Compound, Method, Result
"Ga in place of Ge in the film of an a-Ti₀.₅₀(Si,Ge)0.50-on-Si₀.₅Ge₀.₅ contact (site 15 of wide sample 4, coordination 5 Ti + 2 Ge + 2 Si)", HSE06 with spin–orbit coupling, segregation energy from the bulk -0.827 eV; shift of the electron barrier -0.00159 eV
"a-Mo₀.₃₃Si₀.₆₇/Si contact sample #3 with Si-site Sb in the film (site #1, neighbors 2 × Mo, 2 × Si)", HSE06 with spin–orbit coupling, segregation energy from the bulk -1.56 eV; shift of the electron barrier -0.0511 eV
"In substituting for Si in plane 3 (site 4, 4 Si neighbors) at the a-Ti₀.₅₀Si₀.₅₀/Si interface, sample 3", "r2SCAN (VASP, relaxed, spin orbit: False)", segregation energy from the bulk -1.09 eV; shift of the electron barrier 0.432 eV; volume added by the dopant 10.5 Å³
"Sb substituting for Si in plane 5 (site 1, 4 Si neighbors) at the a-Ti₀.₅₀Si₀.₅₀/Si interface, sample 14", HSE06 with spin–orbit coupling, segregation energy from the bulk -0.186 eV; shift of the electron barrier -0.810 eV
B_Si defect coordinated to 1 Ti and 4 Si at site 2 in plane 1 of Si/a-Ti₀.₃₃Si₀.₆₇ junction sample 3, HSE06 with spin–orbit coupling, segregation energy from the bulk -0.843 eV; shift of the electron barrier -0.0221 eV
"substitutional As on Ge site 4, coordinated by 2 Ti, 1 Ge and 2 Si, in atomic layer 1 of the Si₀.₅Ge₀.₅/amorphous Ti₀.₃₃(Si,Ge)0.67 interface (sample 4)", "PET-MAD (a learned potential, unrelaxed)", segregation energy from the bulk -0.525 eV
"Se_Si in the film at the a-Ti₀.₅₀Si₀.₅₀/Si interface (wide sample 6, site 15, coordination: 7 Ti, 1 Si)", "r2SCAN (VASP, relaxed)", segregation energy from the bulk -1.99 eV; shift of the electron barrier 0.017 eV; volume added by the dopant 2.49 Å³
"a-Ti₀.₅₀Si₀.₅₀/Si contact sample #1 with Si-site Ga in the film (site #5, neighbors 5 × Ti, 3 × Si)", "PET-MAD (a learned potential, unrelaxed)", segregation energy from the bulk 0.0828 eV
"substitutional In on Si site 1 (2 Ge and 2 Si neighbours) in plane 3 of the a-Ti₀.₅₀(Si,Ge)0.50/Si₀.₅Ge₀.₅ contact (wide sample 9)", "PET-MAD (a learned potential, unrelaxed)", segregation energy from the bulk 0.162 eV
"a-Ti₀.₅₀Ge₀.₅₀/Ge contact sample #1 with Ge-site Se in the film (site #2, neighbors 3 × Ti, 2 × Ge)", "r2SCAN (VASP, relaxed)", segregation energy from the bulk -2.73 eV; shift of the electron barrier -0.0633 eV; volume added by the dopant 0.266 Å³
"S substituting for Si at site 1, coordinated by 3 Ge and 1 Si, in an amorphous Ti₀.₅₀(Si,Ge)0.50 contact layer on Si₀.₅Ge₀.₅ (wide sample 6)", HSE06 with spin–orbit coupling, segregation energy from the bulk -2.21 eV; shift of the electron barrier -0.186 eV
"substitutional P on Ge site 4, coordinated by 2 Ti, 1 Ge and 2 Si, in atomic layer 1 of the Si₀.₅Ge₀.₅/amorphous Ti₀.₃₃(Si,Ge)0.67 interface (sample 4)", "PET-MAD (a learned potential, unrelaxed)", segregation energy from the bulk -0.497 eV
"selenium incorporated in place of silicon in amorphous Ti₀.₅₀(Si,Ge)0.50 contacting the Si₀.₅Ge₀.₅ substrate (site 15, adjacent to 5 Ti and 2 Ge, wide sample 9)", "PET-MAD (a learned potential, unrelaxed)", segregation energy from the bulk -1.90 eV
"Sb substituting for Si in plane 1 (site 1, 4 Si neighbors) at the a-Pt₀.₅₀Si₀.₅₀/Si interface, sample 1", "r2SCAN (VASP, relaxed)", segregation energy from the bulk -0.95 eV; shift of the electron barrier -0.279 eV; volume added by the dopant 7.87 Å³
"Sb_Si at the a-Ti₀.₅₀(Si,Ge)0.50/Si₀.₅Ge₀.₅ contact (sample 3, plane 4, site 1, neighbours: 1 Ge, 3 Si)", "r2SCAN (VASP, relaxed)", segregation energy from the bulk -0.534 eV; shift of the electron barrier -0.641 eV; volume added by the dopant 14.1 Å³
"P for Si in plane 2 (site 1, with 1 Ti and 4 Si as neighbours) at a contact of amorphous Ti0.50Si0.50 on Si, sample 7", "r2SCAN (VASP, relaxed)", segregation energy from the bulk -0.362 eV; shift of the electron barrier -0.194 eV; volume added by the dopant -2.27 Å³
C_Si defect coordinated to 3 Ti and 3 Si at site 1 in plane 1 of Si/a-Ti₀.₅₀Si₀.₅₀ junction sample 2, "PET-MAD (a learned potential, unrelaxed)", segregation energy from the bulk -0.694 eV
"Sn for Si in the film (site 7, with 4 Ti and 4 Si as neighbours) at a contact of amorphous Ti0.50Si0.50 on Si, sample 21", "r2SCAN (VASP, relaxed, spin orbit: False)", segregation energy from the bulk 0.0409 eV; shift of the electron barrier -0.127 eV; volume added by the dopant 13.4 Å³
"S-for-Si substitution at plane 2, site 1 (4-fold coordinated by Si) in wide sample 3 of the a-Ti₀.₅₀Si₀.₅₀-on-Si contact", "r2SCAN (VASP, relaxed)", segregation energy from the bulk -1.61 eV; shift of the electron barrier -0.062 eV; volume added by the dopant 4.60 Å³
"P substituting for Si in plane 3 (site 3, 4 Si neighbors) at the a-Co₀.₅₀Si₀.₅₀/Si interface, sample 2", "HSE06 (our DFT code, unrelaxed)", segregation energy from the bulk -0.643 eV; shift of the electron barrier -0.934 eV
"interstitial B in an amorphous Co₀.₅₀Si₀.₅₀ contact film on Si (site 1, coordinated to 2 Co, sample 4)", "r2SCAN (VASP, relaxed)", segregation energy from the bulk 0.344 eV; shift of the electron barrier 0.111 eV; volume added by the dopant 2.69 Å³
"a-Ni₀.₅₀Si₀.₅₀/Si contact sample #3 with Si-site Ga in the film (site #10, neighbors 7 × Ni, 2 × Si)", HSE06 with spin–orbit coupling, segregation energy from the bulk -1.01 eV; shift of the electron barrier 0.0768 eV
Ga_Si defect coordinated to 2 Pt and 2 Si at site 1 in plane 1 of Si/a-Pt₀.₅₀Si₀.₅₀ junction sample 2, "r2SCAN (VASP, relaxed)", segregation energy from the bulk -0.742 eV; shift of the electron barrier 0.043 eV; volume added by the dopant -0.866 Å³
Sb_Si defect coordinated to 1 Ni and 3 Si at site 1 in plane 1 of Si/a-Ni₀.₅₀Si₀.₅₀ junction sample 4, "r2SCAN (VASP, relaxed, k points: 4, spin orbit: False)", segregation energy from the bulk -0.995 eV; shift of the electron barrier -0.276 eV; volume added by the dopant 6.76 Å³
"Sb substituting for Ge in plane 4 (site 1, 4 Ge neighbors) at the a-Ti₀.₅₀Ge₀.₅₀/Ge interface, sample 1", HSE06 with spin–orbit coupling, segregation energy from the bulk -0.436 eV; shift of the electron barrier -0.628 eV
"substitutional B on Ge site 4, coordinated by 5 Ti, 1 Ge and 1 Si, in atomic layer 1 of the Si₀.₅Ge₀.₅/amorphous Ti₀.₆₂(Si,Ge)0.38 interface (sample 4)", "r2SCAN (VASP, relaxed)", segregation energy from the bulk -0.312 eV; shift of the electron barrier 0.0911 eV; volume added by the dopant -8.67 Å³
"Se for Si in plane 4 (site 1, with 4 Si as neighbours) at a contact of amorphous Pt0.50Si0.50 on Si, sample 3", "PET-MAD (a learned potential, unrelaxed)", segregation energy from the bulk -0.159 eV
"As substituting for Si in plane 2 (site 3, 4 Si neighbors) at the a-Ti₀.₃₃Si₀.₆₇/Si interface, sample 1", "r2SCAN (VASP, relaxed)", segregation energy from the bulk -0.71 eV; shift of the electron barrier -0.237 eV; volume added by the dopant 3.98 Å³
"P in a void of the film (site 3, with 5 Pt and 3 Si as neighbours) at a contact of amorphous Pt0.50Si0.50 on Si, sample 3", "r2SCAN (VASP, unrelaxed)", segregation energy from the bulk 2.36 eV; shift of the electron barrier -0.0282 eV